{"formula": "Co2Ni", "sg": "Pnma", "xc": "DFT-PBEsol", "ρ [g/cm3]": 9.433, "mean nearest-neighbour (NN) spacing [Å]": 2.427, "lattice constant a [Å]": 4.883, "lattice parameter b [Å]": 3.468, "cell parameter along the c axis [Å]": 7.343, "Ni–neighbour distance averaged over the 12 closest atoms [Å]": 2.450}
{"formula": "TiCo2Cu", "sg": "P4/mmm", "xc": "DFT-r2SCAN", "remark": "doubtful", "electronic DOS in a window of about ±0.4 eV centered on the Fermi energy [states/eV per atom]": 0.480, "spin polarization P close to the Fermi level [%]": -60.78, "G_VRH [GPa]": 103.8, "E_VRH [GPa]": 262.9, "elastic constant C11 [GPa]": 303.8, "elastic constant C12 [GPa]": 114.7}
{"formula": "MgMnW2O8", "sg": "P2", "case": "1 + 1 superlattice", "xc": "DFT-HSE06", "remark": "not the ground state", "calculated E_gap [eV]": 3.24}
{"formula": "MoCr5AlGa", "sg": "Pmm2", "case": "1 + 1 superlattice", "xc": "LAK", "electronic DOS in a window of about ±0.4 eV centered on the Fermi energy [states/eV per atom]": 0.623}